At the HSE06 level, an O vacancy near the SiO₂/4H-SiC(112̄0) interface (distance to interface 2 = 4.0 Å, in a-SiO₂, Si coordination number 2) (remark: one site in one model; this method missed its lab check) shows an a_iso (29Si, atom with the most spin, q = +1) of -1177.9 MHz.

At the HSE06 level, a Ga dangling bond (backed by three N) with Si in place of the Ga near the interface of Al2O3 on Al0.25Ga0.75N(0001) (Al₂O₃/Al₀.₂₅Ga₀.₇₅N interface 1, gallium-polar (0001) orientation of the Al₀.₂₅Ga₀.₇₅N, 0.8 Å into the Al₀.₂₅Ga₀.₇₅N) (remark: one site in one model; this method missed its lab check) shows an a_iso (29Si, atom with the most spin, q = +1) of -761.7 MHz.

According to HSE06, a vacant Si site near the boundary between SiO₂ and a Si(111) substrate (0.9 Å into Si from interface 1, site bonded to 1 O and 3 Si) (remark: one site in one model; this method missed its lab check) has an a_iso (29Si, atom with the most spin, q = -1) of -369.0 MHz.

According to HSE06, an O vacancy with 2 Al in place of Hf and Zr beside it near the interface of orthorhombic Hf0.5Zr0.5O2(100) on amorphous SiO2 (0.3 Å deep in the o-phase Hf₀.₅Zr₀.₅O₂, relative to interface 1) (remark: one site in one model; this method missed its lab check) has an a_iso (29Si, atom with the most spin, q = -1) of -957.1 MHz.

According to HSE06, near-interface N vacancy in Si₂N₂O/Si(001) (distance to interface 2 = 0.7 Å, in a-Si₂N₂O, Si coordination number 3) (remark: one site in one model; the defect moves or rebonds away from this site; this method missed its lab check) has an a_iso (29Si, atom with the most spin, q = 0) of -249.7 MHz.

According to HSE06, a Ge monovacancy in the vicinity of the Si₀.₇₅Ge₀.₂₅(001)/SiO₂ interface with Si₀.₇₅Ge₀.₂₅ epitaxially strained to Si (2.1 Å into Si₀.₇₅Ge₀.₂₅ from interface no. 1, site having 1 Ge and 3 Si atoms as bonding partners) (remark: one site in one model; this method missed its lab check) has an a_iso (29Si, atom with the most spin, q = -1) of -270.3 MHz.

At the HSE06 level, a vacant Si site near the boundary between Si₃N₄ and a Si(001) substrate (d = 2.5 Å into Si from interface 2, 4 bonded Si neighbours) (remark: one site in one model; this method missed its lab check) shows an a_iso (29Si, atom with the most spin, q = -1) of -87.3 MHz.

At the HSE06 level, a near-interface O vacancy in HfO₂/SiO₂/strained Si₀.₅Ge₀.₅(001) (in-plane lattice constant of Si) (0.1 Å into the amorphous SiO2 from interface 1, the upper (001) face of Si0.5Ge0.5 against SiO2, at a site bonded to 2 Si) (remark: one site in one model; this method missed its lab check) shows an a_iso (29Si, atom with the most spin, q = -1) of -388.4 MHz.

According to HSE06, an N vacancy near the interface of Si₃N₄ on polar Al₀.₂₅Ga₀.₇₅N surfaces (a-Si₃N₄/Al₀.₂₅Ga₀.₇₅N(0001̄) N-face, interface 2, 3.7 Å into the a-Si₃N₄, site bonded to 3 Si) (remark: one site in one model; this method missed its lab check) has an a_iso (29Si, atom with the most spin, q = +2) of -299.2 MHz.

At the HSE06+D3(BJ) level, an O vacancy near the interface of amorphous SiO2 on monolayer MoS2 (1.8 Å into the amorphous SiO2 from interface 1, at a site bonded to 2 Si) (remark: one site in one model; this method missed its lab check) shows an a_iso (29Si, atom with the most spin, q = +1) of -1088.9 MHz.

At the HSE06 level, a vacant Si site near the boundary between HfO₂ and a Si(001) substrate (4-fold Si-coordinated site in Si, 4.6 Å away from interface 1, where the upper Si(001) face meets HfO₂) (remark: one site in one model; the defect moves or rebonds away from this site; this method missed its lab check) shows an a_iso (29Si, atom with the most spin, q = -1) of -304.3 MHz.

According to HSE06, an O vacancy near the interface of SiO2 on Si3N4 (0.4 Å into the amorphous SiO2 from interface 1, at a site bonded to 2 Si) (remark: one site in one model; this method missed its lab check) has an a_iso (29Si, atom with the most spin, q = +1) of -230.9 MHz.

At the HSE06 level, oxygen vacancy (V_O) close to the interface between amorphous Al₂O₃ and amorphous SiO₂ (distance to interface 1 = 5.9 Å, in a-SiO₂, Si coordination number 2) (remark: one site in one model; this method missed its lab check) shows an a_iso (29Si, atom with the most spin, q = -1) of -1039.3 MHz.

At the HSE06 level, an O vacancy near an interface of the Hf₀.₅Zr₀.₅O₂/SiO₂/Si(001) stack (0.9 Å into the amorphous Hf0.5Zr0.5O2 from interface 3, the second interface of SiO2 with Hf0.5Zr0.5O2, at a site bonded to 1 Si + 2 Zr) (remark: one site in one model; this method missed its lab check) shows an a_iso (29Si, atom with the most spin, q = +1) of -930.0 MHz.

According to HSE06, an O vacancy near the interface of amorphous SiO2 on amorphous InGaZnO4 (model 2) (0.5 Å into the amorphous SiO2 from interface 2, at a site bonded to 1 Si + 2 Zn) (remark: one site in one model; this method missed its lab check) has an a_iso (29Si, atom with the most spin, q = +1) of -933.3 MHz.

According to HSE06, a Si dangling bond (backed by two Si and one O) near the interface of HfO2/nitrided SiO2 on Si(001) (0.4 Å into the Si from interface 1, the upper (001) face of Si against SiO2) (remark: one site in one model; this method missed its lab check) has an a_iso (29Si, atom with the most spin, q = 0) of -513.4 MHz.

At the HSE06 level, a Si vacancy near the interface of HfO2/SiO2 on Si0.75Ge0.25(001) strained to Si (7.3 Å into the Si0.75Ge0.25 from interface 1, the upper (001) face of Si0.75Ge0.25 against SiO2, at a site bonded to 2 Ge + 2 Si) (remark: one site in one model; this method missed its lab check) shows an a_iso (29Si, atom with the most spin, q = -1) of -421.0 MHz.

At the HSE06 level, an O vacancy near the interface of monoclinic HfO2(001) on amorphous SiO2 (4.8 Å into the amorphous SiO2 from interface 1, at a site bonded to 2 Si) (remark: one site in one model; this method missed its lab check) shows an a_iso (29Si, atom with the most spin, q = +1) of -326.0 MHz.

At the HSE06 level, a vacant Si site near the boundary between Si₄O₅N₂ and a Si(001) substrate (d = 3.3 Å into Si from interface 2, 4 bonded Si neighbours) (remark: one site in one model; this method missed its lab check) shows an a_iso (29Si, atom with the most spin, q = -1) of -232.7 MHz.

According to HSE06, H_i near the pseudomorphic Si₀.₅Ge₀.₅/Si(001) interface (Δz = 4.1 Å into Si from interface 1, 2 Si bonded in the +1 state, 1 Si in the -1 state) (remark: one site in one model; this method missed its lab check) has an a_iso (29Si, atom with the most spin, q = 0) of -114.3 MHz.

At the HSE06 level, an O vacancy near the interface of SiO₂ on polar GaN surfaces (a-SiO₂/GaN(0001) Ga-face, interface 1, 2.5 Å into the a-SiO₂, site bonded to 2 Si) (remark: one site in one model; this method missed its lab check) shows an a_iso (29Si, atom with the most spin, q = +1) of -293.4 MHz.

According to HSE06, a Si vacancy near the interface of pseudomorphic Si₀.₇₅Ge₀.₂₅ on Si(001) (d = 3.4 Å into Si from interface 1, 4 bonded Si neighbours) (remark: one site in one model; this method missed its lab check) has an a_iso (29Si, atom with the most spin, q = +1) of -347.1 MHz.